Computed values

formula, symmetry, case, method, calculated bandgap energy [eV]
Si2H8NO2P, "P21/c, monoclinic", -, HSE06+D3, 4.3
Hf5C4O, "R-3m, rhombohedral", -2% uniaxial strain parallel to [11-20], hybrid DFT (HSE06), 0.0